DFT results

- HfTa$_{2}$Nb$_{2}$N$_{5}$ (space group I4mm): PBE N(E) within ~0.2 eV of E$_{F}$ 0.360 states/eV per atom
- Ge$_{2}$SbGaTe$_{5}$ (space group P3m1), -0.75% biaxial strain in the (0001) plane: LDA N(E) within ~0.2 eV of E$_{F}$ 0.287 states/eV per atom, strain energy 0.758 meV per atom, mean biaxial stress (tension positive) -0.555 GPa
- MnPtNi6 (space group Fm-3m), -1.2% biaxial strain in the (111) plane: PBEsol N(E) within ~0.2 eV of E$_{F}$ 1.198 states/eV per atom, DOS spin polarization near E$_{F}$ -37.40 %, maximum atom-resolved spin moment 3.387 μB, strain energy 5.117 meV per atom, mean biaxial stress (tension positive) -5.934 GPa
- ZrAl (space group P4/mmm): r²SCAN N(E) within ~0.2 eV of E$_{F}$ 0.675 states/eV per atom, Fermi velocity averaged over the Fermi surface 5.290 10⁵ m/s
- BaPdNiAs$_{2}$ (space group I$\bar{4}$m2), -0.5% biaxial strain in the (110) plane: vdW-DF N(E) within ~0.2 eV of E$_{F}$ 0.757 states/eV per atom, strain energy 0.129 meV per atom, mean biaxial stress (tension positive) -0.328 GPa
- Mn$_{6}$RuPtO$_{2}$ (space group P4/mmm): WC N(E) within ~0.2 eV of E$_{F}$ 0.902 states/eV per atom, DOS spin polarization near E$_{F}$ 22.54 %, maximum atom-resolved spin moment 2.845 μB
- Cu$_{2}$AlSe$_{2}$ (space group I4/mmm), on the lattice of Cu2TlSe2: BLYP N(E) within ~0.2 eV of E$_{F}$ 0.655 states/eV per atom
- InPS$_{2}$ (space group P$\bar{6}$m2): r²SCAN N(E) within ~0.2 eV of E$_{F}$ 0.280 states/eV per atom, Fermi velocity averaged over the Fermi surface 7.138 10⁵ m/s